Simulation summary

Formula; Theory; Breaking Co-C bond distance at the TS [Å]; Magnitude of the imaginary frequency at the transition state in the rigid-slab approximation [cm⁻¹]; Total net Bader charge of the adsorbed species in the TS geometry [e]; Zero-point energy contribution to the forward activation barrier [eV]
splitting of Co(CH2CHCH2)(CO)* into Co(CO)* and CH2CHCH2* on the CoSi2(111) surface with silicon as the outermost layer; rev-vdW-DF2; 3.02; 69; -0.76; -0.02
splitting of Co(CO)2(NO)* into co-products Co(CO)(NO)* and CO* on the (0001) face of cobalt; rev-vdW-DF2; 2.25; 72; -1.41; -0.09